Simulation summary

DFT-r2SCAN run on GaAl5P5As in Cm finished: ΔEf = -0.69 eV atom⁻¹
SevenNet-0 (machine-learned potential) run on Ti2NbAu in Fm-3m finished: ΔEf = -0.19 eV atom⁻¹
DFT-r2SCAN run on CaAcGaO4 in I4mm finished: ΔEf = -2.98 eV atom⁻¹
PET-MAD-S 1.6 (machine-learned potential) run on ordered ZrS0.5Se1.5 in P-3m1 (remark: doubtful: it includes the strain energy of another functional's geometry) finished: ΔEf = -1.63 eV atom⁻¹
PET-OMat-S (machine-learned potential) run on NbWIrCu in Pmm2 finished: ΔEf = -0.09 eV atom⁻¹
DFT-r2SCAN run on ordered Mg0.5Zn0.5Se0.75Te0.25 in Cm finished: ΔEf = -0.90 eV atom⁻¹
DFT-r2SCAN run on La2Fe2Si2C in C2/m finished: ΔEf = -0.51 eV atom⁻¹
DFT-HSE06 run on ordered AgZnAl0.5Ga0.5S3 in P1 finished: ΔEf = -0.82 eV atom⁻¹
DFT-PBEsol run on SrAg2GaSn in I4mm finished: ΔEf = -0.37 eV atom⁻¹
DFT-HSE06 run on Nb2WSi6 in C222 finished: ΔEf = -0.52 eV atom⁻¹
SCAN+rVV10 run on ordered SbIn0.5Ga0.5S3 in R3 finished: ΔEf = -0.45 eV atom⁻¹
DFT-r2SCAN run on W5AlN6 in P3m1 finished: ΔEf = -0.34 eV atom⁻¹